Calculated properties

r²SCAN predicts that CuCoS4 in P21/c has an energy of formation of -0.3 eV per atom.